Ru substituting for Si at the (110) twin boundary in MnP-type NiSi, one solute atom per 0.68 nm² / PBEsol (remark: not checked against measurements) / segregation energy from a substitutional site in bulk NiSi (negative if bound) (most stable site) -1.15 eV